Crystal & Space group & Method & Result \\
\hline
Cu$_{2}$SSe$_{3}$SiZn & Cm, monoclinic & r2SCAN & copper 3d occupation number per atom 9.8; VBM-referenced center of mass of the occupied Cu 3d partial DOS -1.91 eV; zinc 3d occupation number per atom 10; VBM-referenced center of mass of the occupied Zn 3d partial DOS -7.54 eV; silicon 3p occupation number per atom 2.2; selenium 4p occupation number per atom 4.8 \\
GaNb$_{5}$Rh$_{6}$ & Immm, orthorhombic & r2SCAN & gallium 4p occupation number per atom 2.3; normalized first moment of the occupied Ga 4p projected density of states about E$_{F}$ -3.87 eV \\
AsN$_{2}$Ti$_{3}$ & P6$_{3}$/mmc, hexagonal & r2SCAN & nitrogen 2p occupation number per atom 4.2; normalized first moment of the occupied N 2p projected density of states about E$_{F}$ -5.64 eV \\
F$_{6}$KPbRb & P-31c, trigonal & r2SCAN & rubidium 4p occupation number per atom 6.0; VBM-referenced center of mass of the occupied Rb 4p partial DOS -6.14 eV; potassium 3p occupation number per atom 6.0; VBM-referenced center of mass of the occupied K 3p partial DOS -8.90 eV; lead 6s occupation number per atom 0.8; VBM-referenced center of mass of the occupied Pb 6s partial DOS -5.22 eV \\
Zr4RhCu3 & R-3m & r2SCAN & zirconium 4d occupation number per atom 3.1; normalized first moment of the occupied Zr 4d projected density of states about E$_{F}$ -2.18 eV; rhodium 4d occupation number per atom 8.3; normalized first moment of the occupied Rh 4d projected density of states about E$_{F}$ -3.31 eV; copper 3d occupation number per atom 9.6; normalized first moment of the occupied Cu 3d projected density of states about E$_{F}$ -3.34 eV \\
Zr4Ni3Al16 & P4/mmm & r2SCAN & zirconium 4d occupation number per atom 3.4; normalized first moment of the occupied Zr 4d projected density of states about E$_{F}$ -2.76 eV; nickel 3d occupation number per atom 9.0; normalized first moment of the occupied Ni 3d projected density of states about E$_{F}$ -3.06 eV; aluminum 3p occupation number per atom 2.2; normalized first moment of the occupied Al 3p projected density of states about E$_{F}$ -4.10 eV \\
AlB2-type yttrium diboride & P6/mmm, hexagonal & r2SCAN & yttrium 4d occupation number per atom 2.0; normalized first moment of the occupied Y 4d projected density of states about E$_{F}$ -2.82 eV; boron 2p occupation number per atom 2.4; normalized first moment of the occupied B 2p projected density of states about E$_{F}$ -2.96 eV \\
HfZr2TiN & P4/mmm & r2SCAN & hafnium 5d occupation number per atom 2.8; normalized first moment of the occupied Hf 5d projected density of states about E$_{F}$ -1.87 eV; zirconium 4d occupation number per atom 3.0; normalized first moment of the occupied Zr 4d projected density of states about E$_{F}$ -1.72 eV; titanium 3d occupation number per atom 2.7; normalized first moment of the occupied Ti 3d projected density of states about E$_{F}$ -0.90 eV \\
BaSnZn & P6$_{3}$/mmc, hexagonal & r2SCAN & barium 5p occupation number per atom 6.0; normalized first moment of the occupied Ba 5p projected density of states about E$_{F}$ -13.99 eV; zinc 3d occupation number per atom 10; normalized first moment of the occupied Zn 3d projected density of states about E$_{F}$ -7.45 eV; tin 5s occupation number per atom 1.7; normalized first moment of the occupied Sn 5s projected density of states about E$_{F}$ -7.17 eV \\
Ce$_{2}$MgRb$_{2}$Se$_{6}$ & C2/m, monoclinic & r2SCAN+rVV10 & rubidium 4p occupation number per atom 6.0; VBM-referenced center of mass of the occupied Rb 4p partial DOS -10.09 eV; cerium 5d occupation number per atom 2.1; cerium 4f occupation number per atom 1.0; VBM-referenced center of mass of the occupied Ce 4f partial DOS -0.37 eV; selenium 4p occupation number per atom 4.7 \\
Co$_{2}$La$_{2}$SiSn & P4mm, tetragonal & r2SCAN & lanthanum 5d occupation number per atom 2.3; normalized first moment of the occupied La 5d projected density of states about E$_{F}$ -2.03 eV; lanthanum 4f occupation number per atom 0.2; normalized first moment of the occupied La 4f projected density of states about E$_{F}$ -1.60 eV; cobalt 3d occupation number per atom 7.8; normalized first moment of the occupied Co 3d projected density of states about E$_{F}$ -2.07 eV \\
Bi$_{2}$Po$_{3}$Sb$_{2}$Se$_{3}$ & R3m, rhombohedral & r2SCAN+rVV10 & polonium 6p occupation number per atom 4.1; VBM-referenced center of mass of the occupied Po 6p partial DOS -2.44 eV; selenium 4p occupation number per atom 4.6; VBM-referenced center of mass of the occupied Se 4p partial DOS -2.79 eV \\
I$_{5}$InTl$_{2}$ & Cm, monoclinic & r2SCAN+rVV10 & iodine 5p occupation number per atom 5.2; VBM-referenced center of mass of the occupied I 5p partial DOS -1.33 eV \\
Ag$_{2}$CaCl$_{6}$K$_{2}$ & C2/m, monoclinic & r2SCAN+rVV10 & potassium 3p occupation number per atom 6.0; VBM-referenced center of mass of the occupied K 3p partial DOS -12.16 eV; silver 4d occupation number per atom 9.9; VBM-referenced center of mass of the occupied Ag 4d partial DOS -1.94 eV; chlorine 3p occupation number per atom 5.7; VBM-referenced center of mass of the occupied Cl 3p partial DOS -2.09 eV \\
Cu$_{9}$Fe$_{9}$S$_{16}$ & P-42m, tetragonal & r2SCAN & copper 3d occupation number per atom 9.7; normalized first moment of the occupied Cu 3d projected density of states about E$_{F}$ -2.57 eV; iron 3d occupation number per atom 6.4; normalized first moment of the occupied Fe 3d projected density of states about E$_{F}$ -3.87 eV; sulfur 3p occupation number per atom 4.9; normalized first moment of the occupied S 3p projected density of states about E$_{F}$ -4.53 eV \\
Hf$_{2}$Ni$_{2}$Pd$_{2}$Sb$_{4}$Zr & Pm, monoclinic & r2SCAN & palladium 4d occupation number per atom 9.3; normalized first moment of the occupied Pd 4d projected density of states about E$_{F}$ -3.67 eV; antimony 5s occupation number per atom 1.5; normalized first moment of the occupied Sb 5s projected density of states about E$_{F}$ -10.45 eV; antimony 5p occupation number per atom 3.6; normalized first moment of the occupied Sb 5p projected density of states about E$_{F}$ -3.90 eV \\
La3Ni2PtZn3 & P-62m & r2SCAN & lanthanum 5d occupation number per atom 2.6; normalized first moment of the occupied La 5d projected density of states about E$_{F}$ -2.21 eV; lanthanum 4f occupation number per atom 0.2; normalized first moment of the occupied La 4f projected density of states about E$_{F}$ -1.53 eV; nickel 3d occupation number per atom 8.9; normalized first moment of the occupied Ni 3d projected density of states about E$_{F}$ -1.79 eV \\
BiP$_{14}$Zn & Pnma, orthorhombic & r2SCAN & zinc 3d occupation number per atom 10; normalized first moment of the occupied Zn 3d projected density of states about E$_{F}$ -8.41 eV; bismuth 6s occupation number per atom 1.9; normalized first moment of the occupied Bi 6s projected density of states about E$_{F}$ -11.76 eV; bismuth 6p occupation number per atom 2.7; normalized first moment of the occupied Bi 6p projected density of states about E$_{F}$ -4.24 eV \\
CaGa$_{2}$Ge$_{2}$ & P-3m1, trigonal & r2SCAN & gallium 4s occupation number per atom 1.0; normalized first moment of the occupied Ga 4s projected density of states about E$_{F}$ -7.13 eV; gallium 4p occupation number per atom 1.9; normalized first moment of the occupied Ga 4p projected density of states about E$_{F}$ -4.61 eV; germanium 4s occupation number per atom 1.4; normalized first moment of the occupied Ge 4s projected density of states about E$_{F}$ -8.73 eV \\
As$_{2}$Ba$_{2}$O$_{8}$Pd & C2/m, monoclinic & r2SCAN & arsenic 4p occupation number per atom 1.2; VBM-referenced center of mass of the occupied As 4p partial DOS -5.29 eV; oxygen 2p occupation number per atom 5.0; VBM-referenced center of mass of the occupied O 2p partial DOS -3.13 eV \\
AgInSTe & Cc, monoclinic & r2SCAN+rVV10 & silver 4d occupation number per atom 9.9; VBM-referenced center of mass of the occupied Ag 4d partial DOS -3.47 eV; indium 5s occupation number per atom 1.0; VBM-referenced center of mass of the occupied In 5s partial DOS -6.38 eV; indium 5p occupation number per atom 1.6; tellurium 5s occupation number per atom 1.7 \\
Y6IrO12 & R-3 & r2SCAN & yttrium 4d occupation number per atom 1.2; VBM-referenced center of mass of the occupied Y 4d partial DOS -2.45 eV; iridium 5d occupation number per atom 6.0; VBM-referenced center of mass of the occupied Ir 5d partial DOS -4.76 eV; oxygen 2p occupation number per atom 4.9; VBM-referenced center of mass of the occupied O 2p partial DOS -2.03 eV \\
ZrAgB & R3m & r2SCAN & zirconium 4d occupation number per atom 3.0; normalized first moment of the occupied Zr 4d projected density of states about E$_{F}$ -2.54 eV; silver 4d occupation number per atom 9.8; normalized first moment of the occupied Ag 4d projected density of states about E$_{F}$ -4.90 eV; boron 2p occupation number per atom 2.5; normalized first moment of the occupied B 2p projected density of states about E$_{F}$ -4.66 eV \\
AuHfNi & I4mm, tetragonal & r2SCAN & hafnium 5d occupation number per atom 3.2; normalized first moment of the occupied Hf 5d projected density of states about E$_{F}$ -2.95 eV; nickel 3d occupation number per atom 8.9; normalized first moment of the occupied Ni 3d projected density of states about E$_{F}$ -1.75 eV; gold 5d occupation number per atom 9.5; normalized first moment of the occupied Au 5d projected density of states about E$_{F}$ -5.55 eV \\